First-principles data

amorphous SiO2 with 4.1 OH per nm², reaction O-[C3H9Si]* + Ru(EtCp)(dmpd) → O-Ru(EtCp)* + [C3H9Si]dmpd (Ru(EtCp)(dmpd) = (2,4-dimethylpentadienyl)(ethylcyclopentadienyl)ruthenium) at a full inhibitor layer of (dimethylamino)trimethylsilane (bound by SiMe3(NMe2) + H* → SiC3H9* + C2H7N; 2.8 per nm²), less one molecule per cell,, 1.45 nm² cell, gas at 10 Pa / transition-state theory on optB88-vdW//r2SCAN+rVV10 (remark: not checked against measurements; a higher saddle may lie on the way; from a constrained structure, not a true saddle; one patch of a glass that a learned potential made; the slab has a lower form; with estimated vibrations) / log10 of the surface reaction rate constant relative to the adsorbed state, k in s⁻¹, T = 250 °C -14.3
bare W(110), reaction MoCl5 → MoCl5* (between the inhibitors) at a full inhibitor layer of FC6H4NH2 (bound by FC6H4NH2 → C6H5NF* + ½ H2; 2.7 per nm²), 1.48 nm² cell, gas at 10 Pa / transition-state theory on optB88-vdW//r2SCAN+rVV10 (remark: not checked against measurements; each molecule is taken to wait as the bound ion; from a constrained structure, not a true saddle; the inhibitors move aside, over an unknown barrier; the top may be a constrained point on the way into the layer; with estimated vibrations) / log10(k_−1/s⁻¹) for the reverse step at 400 °C -17.7 / log10 of the reaction probability at 400 °C -9.6
amorphous HfO2 surface bearing 6.7 OH groups per nm², tris(methylcyclopentadienyl)yttrium adsorbed on a full inhibitor layer of (dimethylamino)trimethylsilane (bound by SiMe3(NMe2) + H* → SiC3H9* + C2H7N; 2.5 per nm²), less one molecule per cell,, lateral cell area 1.19 nm², under 10 Pa of gas / transition-state theory on rev-vdW-DF2//r2SCAN+rVV10 (remark: not checked against measurements; one patch of a glass that a learned potential made; with estimated vibrations) / log10 θeq of the intact molecule at 250 °C, neglecting reactions -6.8
β-Si3N4(0001) with 6.0 OH and 6.0 NH per nm², carrying the product of O-H* + Ru(acac)2(CO)2 → O-Ru(acac)(CO)2* + Hacac, reaction Ru(acac)(CO)2* + H2 → RuH(CO)2* + Hacac, lateral cell area 1.50 nm², under 10 Pa of gas / transition-state theory on HSE06-D3(BJ)//r2SCAN+rVV10 (remark: not checked against measurements; the precursor's own reaction is doubtful; the slab has a lower form) / activation energy for reaction out of the adsorbed state from the Arrhenius equation at 250 °C 0.71 eV / log10 of the surface reaction rate constant relative to the adsorbed state, k in s⁻¹, T = 250 °C 5.9 / log10(k_−1/s⁻¹) for the reverse step at 250 °C 2.6 / −kB d ln k_des/d(1/T) of the gaseous product at 250 °C 1.06 eV / log10(k_des/s⁻¹) of the gaseous product at 250 °C 7.7 / log10 of the reaction probability at 250 °C -5.9
bare Cu(111) slab, reaction Ru(EtCp)(NC4H4) → C11H12NRu* + H* (by C-H scission; Ru(EtCp)(NC4H4) = (ethylcyclopentadienyl)(pyrrolyl)ruthenium) at a full inhibitor layer of aniline (bound by aniline → C6H6N* + ½ H2; 5.4 per nm²), less one molecule per cell,, lateral cell area 1.48 nm², under 10 Pa of gas / transition-state theory on optB88-vdW//r2SCAN+rVV10 (remark: not checked against measurements; the top may be a constrained point on the way into the layer; with estimated vibrations) / activation energy for reaction out of the adsorbed state from the Arrhenius equation at 250 °C 2.28 eV / log10 of the surface reaction rate constant relative to the adsorbed state, k in s⁻¹, T = 250 °C -8.3 / log10(k_−1/s⁻¹) for the reverse step at 250 °C 8.0 / log10 of the reaction probability at 250 °C -19.9
bare Co(0001) slab, reaction [C4H9O3P]H* + Hf(NMe2)4 → [C4H9O3P]Hf(NMe2)3* + HNMe2 (Hf(NMe2)4 = tetrakis(dimethylamido)hafnium) at a full inhibitor layer of butylphosphonic acid (bound by BuPO3H2 → PC4H10O3* + ½ H2; 5.4 per nm²), less one molecule per cell,, 1.47 nm² supercell / rev-vdW-DF2//r2SCAN+rVV10 (remark: not checked against measurements; an unconfirmed saddle) / apparent activation energy relative to the separated reactants 1.42 eV / ΔE‡ (from the adsorbed state) 2.03 eV
clean TiN (100) facet, reaction Ru(tmm)(CO)3 → Ru(tmm)(CO)2* + CO* (Ru(tmm)(CO)3 = tricarbonyl(trimethylenemethane)ruthenium) at a full inhibitor layer of acetone (bound by acetone → C3H5O* + ½ H2; 3.4 per nm²), 1.78 nm² supercell / rev-vdW-DF2//r2SCAN+rVV10 (remark: not checked against measurements; its electronic state is in doubt; other bonds change too) / adsorbed-product state energy with respect to the isolated reactants 0.64 eV
bare Ru(0001) slab, reaction HfCl4 → HfCl3* + Cl* at a full inhibitor layer of acetone (bound by acetone → C3H5O* + ½ H2; 4.4 per nm²), lateral cell area 1.57 nm², under 10 Pa of gas / transition-state theory on r2SCAN+rVV10 (remark: not checked against measurements; from a constrained structure, not a true saddle; the inhibitors move aside, over an unknown barrier; the product can fall back, so it assumes a further step that takes 1 s; the top may be a constrained point on the way into the layer; with estimated vibrations) / log10 of the net rate per site in s⁻¹ at 150 °C, ignoring competing reactions 3.2 / log10 of the net rate per site in s⁻¹ at 250 °C, ignoring competing reactions 0.1 / log10 of the net rate per site in s⁻¹ at 350 °C, ignoring competing reactions -2.0
clean TiC (100) facet, reaction Ru(EtCp)2 → C14H17Ru* + H* (by C-H scission; Ru(EtCp)2 = bis(ethylcyclopentadienyl)ruthenium) at a full inhibitor layer of butanethiol (bound by BuSH → C4H9S* + H*; 2.5 per nm²), 1.21 nm² supercell / r2SCAN+rVV10 (remark: an unconfirmed saddle) / Bader charge of the reacting Ti atom at the transition state 1.75 e / Bader charge of the reacting H atom at the transition state 0.02 e
Si(100)-(2×1), with one H on each dimer atom, carrying the product of Mo(PhEt)2 → Mo(PhEt)* + PhEt (with further changes of bonds), reaction MoH2(PhEt)* + H2 → MoH2(H2)* + PhEt, 1.18 nm² cell, gas at 10 Pa / transition-state theory on HSE06-D3(BJ)//r2SCAN+rVV10 (remark: not checked against measurements; a lower path may exist; a structure isn't fully relaxed; the adsorbed product is no minimum; the precursor's own reaction is doubtful; the products lie above the transition state) / log10 of the net rate per site in s⁻¹ at 150 °C, ignoring competing reactions -25.4 / log10 of the net rate per site in s⁻¹ at 250 °C, ignoring competing reactions -18.9 / log10 of the net rate per site in s⁻¹ at 350 °C, ignoring competing reactions -14.5 / log10 of the net rate per site in s⁻¹ at 450 °C, ignoring competing reactions -11.3
CoSi2(111) terminating in a Si-Co-Si sandwich layer, without adsorbates, RuO4 adsorbed, 1.10 nm² supercell / r2SCAN+rVV10 / dipole moment change per cell upon adsorption (positive end outward = positive) -0.02 e Å / work-function shift on adsorption 0.01 eV / ZPE correction to E_ads 0.05 eV / ΔS_ads^harm at 250 °C, 1 bar -186 J/(mol K)
OH-terminated disordered RuO2 layer on Ru(0001) at 3.8 OH/nm², modelling native ruthenium oxide, reaction AlMe3 → AlMe2* + Me* (AlMe3 = trimethylaluminium), 1.57 nm² supercell / r2SCAN+rVV10 (remark: not checked against measurements; one patch of a glass that a learned potential made) / adsorbed-product state energy with respect to the isolated reactants -2.56 eV
amorphous Al2O3 with 7.2 OH per nm², reaction Ru(cymene)(chd) → Ru(cymene)* + chd (Ru(cymene)(chd) = (1,3-cyclohexadiene)(p-cymene)ruthenium), 1.11 nm² cell, gas at 10 Pa / transition-state theory on HSE06-D3(BJ)//r2SCAN+rVV10 (remark: r2SCAN+rVV10 missed its lab check on sticking probabilities; a lower path may exist; crowded by its periodic images; includes a surface proton's move; one patch of a glass that a learned potential made; the products lie above the transition state; the saddle may be that of another motion; the slab has a lower form) / log10 of the surface reaction rate constant relative to the adsorbed state, k in s⁻¹, T = 250 °C -2.2
bare TiN(100) surface versus an amorphous SiO2 surface with 4.1 OH per nm², initial uptake of bis(acetylacetonato)dicarbonylruthenium with no inhibitor, precursor partial pressure 10 Pa / transition-state theory on r2SCAN+rVV10 (no better than guessing on published processes) (remark: this method missed its lab check on sticking probabilities; first steps on ideal surfaces, not a film's selectivity; one patch of a glass that a learned potential made; the slab has a lower form; this approach missed its lab check on selectivity; uptake on SiO2 is rough; uptake on TiN(100) may be too high) / decimal log of the ratio of uptake rates on TiN(100) and on SiO2 at 250 °C 11.9 / decimal log of the ratio of uptake rates on TiN(100) and on SiO2 at 350 °C 10.4
amorphous WO3 with 4.1 OH/nm² (model of the native oxide on W), reaction Mo(MeCp)(CO)2(NO) → Mo(MeCp)(CO)(NO)* + CO (Mo(MeCp)(CO)2(NO) = dicarbonyl(methylcyclopentadienyl)(nitrosyl)molybdenum), 1.46 nm² supercell / r2SCAN+rVV10 (remark: not checked against measurements; one patch of a glass that a learned potential made) / adsorbed-product state energy with respect to the isolated reactants 0.17 eV / ΔE, separated reactants → separated products 0.34 eV / gaseous product desorption energy 0.18 eV
hydroxylated hexagonal La2O3(0001), with 10.0 OH per nm², reaction O-H* + MoCl5 → O-MoCl4* + HCl at a full inhibitor layer of butanethiol (bound by BuSH + OH* → C4H9S* + H2O; 5.8 per nm²), less one molecule per cell,, 1.20 nm² cell / HSE06-D3(BJ)//r2SCAN+rVV10 (remark: not checked against measurements; the slab has a lower form; the surface has many forms, and lower ones may exist) / ΔE, separated reactants → separated products -0.97 eV